Computed values

Task: estimate the DFT (PBEsol) result for C₃Li₂Sn₂ (R3m, No. 160) ((0001) biaxial strain, ε = +1.6%).
Answer: density of states within about 0.2 eV of the Fermi level 0.349 states/eV per atom, energy relative to the unstrained cell 4.123 meV/atom and mean in-plane stress, positive in tension 3.104 GPa

Task: estimate the DFT (PBE) result for Ta (Im3̄m, No. 229).
Answer: density of states within about 0.2 eV of the Fermi level 1.353 states/eV per atom and mean Fermi velocity 5.859 10⁵ m/s

Task: estimate the DFT (PBEsol) result for Cd₃Cu (Pm3̄m, No. 221).
Answer: density of states within about 0.2 eV of the Fermi level 0.300 states/eV per atom, mean Fermi velocity 12.13 10⁵ m/s, shear modulus (Hill average) 18.39 GPa, Young's modulus (Hill average) 51.33 GPa, elastic constant C11 103.3 GPa and elastic constant C12 71.34 GPa

Task: estimate the SCAN result for N₂NbRu (P3m1, No. 156) (at a pressure of 3 GPa).
Answer: density of states within about 0.2 eV of the Fermi level 0.377 states/eV per atom and mean Fermi velocity 5.618 10⁵ m/s

Q: What does DFT (PBEsol) give for HfNbO₆Pb₂ (P4/mmm, No. 123) ((110) biaxial strain, ε = -1.2%)?
A: The density of states within about 0.2 eV of the Fermi level is 0.357 states/eV per atom, the energy relative to the unstrained cell is 3.362 meV/atom and the mean in-plane stress, positive in tension is -3.006 GPa.

Task: estimate the DFT (PBEsol) result for Ba2SnRuO6 (Fm-3m).
Answer: density of states within about 0.2 eV of the Fermi level 0.449 states/eV per atom, spin polarisation near the Fermi level -89.98 %, shear modulus (Hill average) 91.58 GPa, Young's modulus (Hill average) 229.9 GPa, elastic constant C11 299.0 GPa and elastic constant C12 85.07 GPa

Task: estimate the vdW-DF-cx result for CdI2-type PtSe₂ (under uniaxial strain of +2.4% in the [11̄00] direction, other dimensions fixed).
Answer: density of states within about 0.2 eV of the Fermi level 0.249 states/eV per atom

Task: estimate the DFT (PBE) result for BaNiSTe (Pmm2) (at 4 GPa) (remark: doubtful: the average over energy may be far from the value at the Fermi level itself, and can even change the other way).
Answer: density of states within about 0.2 eV of the Fermi level 0.568 states/eV per atom

Task: estimate the rev-vdW-DF2 result for NiO (Fm3̄m, No. 225) ((001) biaxial strain, ε = -1.5%) (remark: not the ground state).
Answer: density of states within about 0.2 eV of the Fermi level 0.905 states/eV per atom, mean Fermi velocity 3.566 10⁵ m/s, spin polarisation near the Fermi level -20.19 %, largest spin moment on one atom 0.906 μB, energy relative to the unstrained cell 2.206 meV/atom and mean in-plane stress, positive in tension -3.467 GPa
Measurements on unstrained NiO (Fm-3m) find an ordered moment of 1.9 μB (for Ni).

Q: What does DFT (PBE) give for Cl₂MoN₂Ta (P6̄m2, No. 187)?
A: The density of states within about 0.2 eV of the Fermi level is 0.684 states/eV per atom.

Task: estimate the SCAN result for CaNiOS (Pmmm, No. 47).
Answer: density of states within about 0.2 eV of the Fermi level 0.201 states/eV per atom, mean Fermi velocity 5.354 10⁵ m/s, spin polarisation near the Fermi level -22.80 % and largest spin moment on one atom 1.040 μB

Task: estimate the r²SCAN+rVV10 result for a nanosheet of BrOTi.
Answer: density of states within about 0.2 eV of the Fermi level 0.571 states/eV per atom

Task: estimate the r2SCAN meta-GGA result for C₃GeNb₃Sn (Pmm2, No. 25) (lattice parameters set to GePb₃C₃Sn values).
Answer: density of states within about 0.2 eV of the Fermi level 0.459 states/eV per atom

Task: estimate the DFT (PBEsol) result for NaSbTe2 (P4/mmm) (remark: doubtful).
Answer: density of states within about 0.2 eV of the Fermi level 0.288 states/eV per atom

Q: What does r2SCAN meta-GGA give for AuCdLu₆ (Pm3̄, No. 200)?
A: The density of states within about 0.2 eV of the Fermi level is 0.985 states/eV per atom.

Q: What does WC give for HgAl3 (P-6m2)?
A: The density of states within about 0.2 eV of the Fermi level is 0.349 states/eV per atom.